Q: What does r2SCAN+rVV10 give for VAg$_{2}$LiO$_{4}$ [C2/c, #15]?
A: The formation energy per atom is -1.63 eV per atom.

Q: What does r2SCAN with independent particles and HSE06's gap, where absorption reaches 1 per μm give for MgKSb [P4/nmm, #129] (gap: HSE06, wavelength: 589, thickness: 500)?
A: The threshold energy hν for an absorption coefficient of 1 per micron is 2.10 eV.

Q: What does r2SCAN+rVV10 give for Mn$_{6}$P$_{2}$Se$_{3}$ [R3m, #160]?
A: The density is 5.28 g/cc, the decomposition energy (negative if stable) is 37 meV/atom and the energy of cohesion is 4.01 eV per atom.

Q: What does r2SCAN+rVV10 give for CuBi$_{2}$RbTe$_{2}$Se$_{2}$ [Cmcm, #63]?
A: The formation energy per atom is -0.52 eV per atom.

Q: What does r2SCAN give for CaGeN [P4/nmm]?
A: The G is 57 GPa and the elastic modulus is 141 GPa.

Q: What does r2SCANh give for B1 GaN?
A: The calculated lowest direct bandgap is 4.24 eV, the density is 7.49 g/cc and the decomposition energy (negative if stable) is 477 meV/atom.
As measured, GaN (P63mc) has a density of 6.09 g/cm³ (298 K). As measured, GaN (wurtzite, P63mc) has a band gap of 3.42 eV (300 K).

Q: What does HSE06+D3 give for CuLiSe [P6$_{3}$/mmc, #194]?
A: The formation energy per atom is -0.79 eV per atom.

Q: What does r2SCAN+U give for Mn$_{3}$MgNa$_{2}$Cl$_{11}$ [Cm, #8] (remark: the magnetic order is undecided)?
A: The net magnetization is 0.82 μB per atom.

Q: What does r2SCAN give for NiHf$_{2}$ [I4/mcm, #140]?
A: The formation energy per atom is -0.32 eV per atom.

Q: What does PBE give for CdLa$_{2}$O$_{2}$Se$_{2}$ [P4$_{2}$/nmc, #137]?
A: The mean atomic volume is 22.6 A^3/atom.

Q: What does r2SCAN give for MnCaSb$_{2}$ [P4/nmm, #129]?
A: The density is 5.38 g/cc, the decomposition energy (negative if stable) is -20 meV/atom, the energy of cohesion is 3.30 eV per atom and the density of states at the Fermi energy is 0.17 per eV per atom.
As measured, MnCaSb2 (SrZnSb2 type, Pnma) has a density of 5.43 g/cm³ (single crystal, X-ray density, X-ray diffraction).

Task: estimate the r2SCAN+rVV10 result for PTeO$_{4}$F [P4/n, #85].
Answer: density 4.19 g/cc, decomposition energy (negative if stable) -27 meV/atom and energy of cohesion 4.59 eV per atom

Q: What does r2SCAN+rVV10 give for Cu2SiTe3 [Imm2]?
A: The mean atomic volume is 25.6 A^3/atom.

Q: What does r2SCAN+U give for Sr3VO5 [P4/mmm]?
A: The mean atomic volume is 14.2 A^3/atom.

Q: What does r2SCAN+U+rVV10 give for VCl$_{2}$ [Pbcm, #57]?
A: The calculated lowest direct bandgap is 2.58 eV.

Q: What does r2SCAN give for FeMgK$_{2}$H$_{6}$ [P$\bar{3}$m1, #164] (spin polarization neglected)?
A: The formation energy per atom is -0.30 eV per atom.